Calculated properties

Formula & Functional & Remark & Shortest distance to an Pd atom at the most stable adsorption site [Å] & Adatom z coordinate at its ground-state site, with the clean surface's topmost atom at z = 0 [Å] & q$_{Bader}$ at the most stable adsorption site [e] & Magnitude of the Hirshfeld atomic spin population N↑ − N↓ of the adatom at the minimum-energy site [μB] \\
\hline
Ti_1 on Pd(100) & GGA-PBEsol & the adatom is metastable, as it's lower once it enters or rearranges the surface & 2.31 & 1.08 & 1.28 & 0.00 \\